First-principles data

indium antimonide InSb [P3m1, #156], Ge(Sb) defect, 1/18 substitution; DFT-r2SCAN; length of lattice vector a: 4.602 Å; length of lattice vector c: 7.579 Å; average distance from the dopant site to its 4 nearest neighbors: 2.639 Å; relative change in volume per atom: -1.298 %